| compound | symmetry | system | theory | result |
|---|---|---|---|---|
| Sc3CoGa3Ge2 | P-62m | +1.5% strain applied along the [1-100] axis | DFT (r2SCAN) | density of states within about 0.2 eV of the Fermi level 0.295 states/eV per atom; energy relative to the unstrained cell 1.827 meV/atom; uniaxial stress, positive in tension 2.309 GPa |
| TiMnCoGa | F-43m | -1.6% equibiaxial strain in (001) | DFT-PBEsol | density of states within about 0.2 eV of the Fermi level 1.052 states/eV per atom; mean Fermi velocity 1.344 10⁵ m/s; spin polarisation near the Fermi level -88.53 %; largest spin moment on one atom 0.896 μB; magnetocrystalline anisotropy (positive for an easy axis) -0.008 meV/atom; magnetocrystalline anisotropy per volume (positive for an easy axis) -0.112 MJ/m³ |